DFT results

* CdSn3O4 in P4mm: PBE+D3(BJ) atomic volume 17 Å³ per atom
* SnSi₁₁ in Cm, monoclinic: r²SCAN (remark: doubtful: the gap is so narrow that the bands may be inverted) conduction-band effective mass 0.28 m_e
* MgTe₃ in P4̄2₁m, tetragonal: GGA-PBEsol (remark: doubtful) low-frequency dielectric constant 30
* o-HfO₂ in Pca2₁, orthorhombic: GGA-PBE computed lowest direct bandgap 4.707 eV [experiment: HfO2 (phase not stated): smallest direct gap = 5.9 eV]
* TaW₃Ag in Cm, monoclinic: GGA-PBE computed band-gap energy 0.0 eV
* Ga₃Al₅As₈ in P3m1, trigonal: PBE0@PBE computed band-gap energy 2.3 eV
* Mg4Ga2O7 in P63/mmc: GGA-PBE conduction-band effective mass 0.29 m_e
* Pb₃SSe₂ in P3̄m1, trigonal: GGA-PBE shear modulus (VRH average) 29.31 GPa, E_Hill 73.26 GPa, C11 85.72 GPa, C12 24.90 GPa, C13 35.89 GPa
* SnGe₅S₃Se₃, isolated sheet: GGA-PBEsol hole effective mass m_h* harmonically averaged over directions 0.170 m_e
* MnGaF₅ in Cmcm, orthorhombic: PBE+U E_form -2.9 eV atom⁻¹
* FePt₂Co in P4/mmm, tetragonal: GGA-PBEsol density of electronic states g(E) within roughly 0.2 eV on either side of the Fermi level 0.773 states/eV per atom, avg. Fermi velocity v_F 3.847 10⁵ m/s, electron spin polarization in an energy window around E_F -43.00 %, maximum local spin moment 2.973 μB
* YGdO₃ in P3m1, trigonal: GGA-PBE maximum local spin moment 6.879 μB